First-principles data

diffusion of the Al vacancy along the coincidence interface of Al3Sc(111) with Ta-terminated WC-type TaN(0001) (matched at 1:4 surface cells, rotated by 0°, TaN strained by -1.6% and -1.6%) was studied in RPBE (remark: the same calculation in r2SCAN missed its lab check; an idealized interface), where its E<sub>seg</sub> relative to the same defect in bulk Al<sub>3</sub>Sc (negative = bound) equals 0.29 eV.
Within optB88-vdW//rev-vdW-DF2, the reaction RuCp(CO)* → Ru(CO)* + (Cp)* on Ru(0001) (remark: this method puts whole depositions too far uphill) is found to have a reaction energy with each species adsorbed separately of 0.17 eV.
the surface reaction CH<sub>3</sub>NCHO(ads) + O(ads) → CH<sub>3</sub>NCO(ads) + OH(ads) on Cu(111) was studied in rev-vdW-DF2 (remark: not checked against measurements), where its reaction energy with each species adsorbed separately equals 0.29 eV.
Within HISS, B on Ga's site next to a vacancy of Ga in wurtzite GaN [P63mc] (net spin 2 μB at charge +1 and 3 μB at charge 0) (remark: the same atoms are lower as another defect; may be a broken-symmetry spin state; the spin is unsure; such values missed their lab check) is found to have a Franck–Condon shift d<sub>FC</sub> in charge state +1, from the geometry of charge state 0 of 0.71 eV, a Huang-Rhys parameter for charge state +1, from the relaxed geometry of charge state 0 of 17, an effective phonon energy ħΩ in charge state +1, along the +1/0 configuration coordinate of 36 meV, a Franck–Condon shift d<sub>FC</sub> in charge state 0, from the geometry of charge state +1 of 0.63 eV, a Huang-Rhys parameter for charge state 0, from the relaxed geometry of charge state +1 of 15 and an effective phonon energy ħΩ in charge state 0, along the +1/0 configuration coordinate of 36 meV.
Within r2SCAN on r2SCAN+rVV10 geometries, a C atom (bonded to 3 H and Si) of gaseous diethoxy(methyl)silane (SiHMe(OEt)2) (isolated gas-phase molecule) is found to have a ground-state q<sub>Bader</sub>(C) of -0.77 e and a net Bader charge of the core-ionized carbon atom, core-hole charge included of -1.41 e.
Within r2SCAN+rVV10//rev-vdW-DF2, the reaction Ti(NH3)I2* → Ti(NH3)I* + I* on N/Ti-terminated TiN(100) (remark: the same calculation in rev-vdW-DF2 missed its lab check; the top lies below the separated reactants or products) is found to have an activation energy (E<sub>a</sub>) relative to the adsorbed reactant state of 0.50 eV.
Within transition-state theory with Eckart tunneling on ωB97M-V//ωB97X-D3(BJ), the gas-phase ligand exchange Pt(MeCp)(CH3)3 + AlCl3 → Pt(CH3)3Cl + Al(MeCp)Cl2 (remark: not checked against measurements; in ωB97M-V at 300 °C it's limited by the products' separation, so only an upper bound; overstated, as the saddle lies below the reactants) is found to have a log10 rate constant (cm3 molecule-1 s-1, 100 °C, high-P limit) of -22.2, a log10 rate constant (cm3 molecule-1 s-1, 200 °C, high-P limit) of -19.3, a log10 rate constant (cm3 molecule-1 s-1, 300 °C, high-P limit) of -17.4 and a log10 rate constant (cm3 molecule-1 s-1, 400 °C, high-P limit) of -16.0.
A Zn atom (bonded to 4 O; 3.66 Å from the defect) at an O vacancy (charge +2; the missing O was bonded to 1 In, 1 Ga and 2 Zn; nearest metals Zn at 1.9 Å, Ga at 2.0 Å, In at 2.0 Å, Zn at 2.7 Å and Zn at 3.7 Å) in In-Ga-Zn oxide (amorphous, 2:1:1 metal atomic ratio) was studied in DFT (r2SCAN) (remark: not checked against measurements; a learned potential made the glass; includes a lasting rearrangement of the glass; without the cell's charged background, about 0.2 eV higher per unit of positive charge; with the core hole its sign may differ), where its Zn 1s BE shift (initial state only) vs. mean Zn BE of the defect-free film equals -0.12 eV and its initial-state contribution to the Zn 1s binding energy shift, referenced to the same atom with no defect present equals 0.53 eV.
Within scalar-relativistic Hartree-Fock, an isolated neutral Ni–Pt atom pair (lowest-energy spin-unrestricted solution found) (remark: unlike r2SCAN's) is found to have a twice the total spin projection (2S_z) at 0.6 Å of 2, a twice the total spin projection (2S_z) at 0.7 Å of 2, a twice the total spin projection (2S_z) at 0.8 Å of 2, a twice the total spin projection (2S_z) at 0.9 Å of 2, a twice the total spin projection (2S_z) at 1 Å of 2 and a twice the total spin projection (2S_z) at 1.4 Å of 4.
Within transition-state theory on rev-vdW-DF2//r2SCAN+rVV10, the reaction [C4H10O3Si]H* + HfCp(NMe2)3 → [C4H10O3Si]Hf(C5H5)(NMe2)2* + HNMe2 (HfCp(NMe2)3 = (cyclopentadienyl)tris(dimethylamido)hafnium) at a full inhibitor layer of butyltrihydroxysilane (bound by Si(nBu)(OH)3 + OH* → SiC4H11O3* + H2O; 4.2 per nm²) on amorphous HfO<sub>2</sub> with 6.7 OH per 100 Å² of surface (10 Pa gas pressure, 1.19 nm² cell) (remark: not checked against measurements; from a constrained structure, not a true saddle; one patch of a glass that a learned potential made; the reference layer relaxed to a lower form; the separated products may be too high; with estimated vibrations) is found to have a log10 of the site-normalised net rate (s⁻¹) at 150 °C, parallel reactions not considered of -8.4, a log10 of the site-normalised net rate (s⁻¹) at 250 °C, parallel reactions not considered of -8.1 and a log10 of the site-normalised net rate (s⁻¹) at 350 °C, parallel reactions not considered of -8.0.
the gas-phase ion-pair formation e⁻ + HfCp2Me → HfCp2⁺ + CH3⁻ + e⁻ was studied in PBE0-D3(BJ)//ωB97X-D3(BJ) (remark: not checked against measurements), where its thermochemical threshold at 0 K equals 8.48 eV.
Within LAK on r2SCAN geometries, SnO<sub>2</sub> (P42/mnm) with a substitutional niobium concentration of 1.7×10²¹ cm⁻³ (6.25% of the tin positions) (neutral dopants arranged periodically, fixed undoped r2SCAN cell, without spin-orbit interaction) (remark: not checked against measurements; dopant states pin the Fermi level, so the carrier count is an estimate) is found to have a mean energy of the lowest majority-spin Nb d level in the conduction band (above the valence band edge) of 2.69 eV, a bottom of the lowest majority-spin Nb d level in the conduction band (above the valence band edge) of 2.60 eV, a top of the lowest majority-spin Nb d level in the conduction band (above the valence band edge) of 2.75 eV, a degree of filling of the lowest majority-spin niobium d impurity level in the conduction band of 93 % and a share on Nb of the lowest majority-spin Nb d level in the conduction band of 76 %.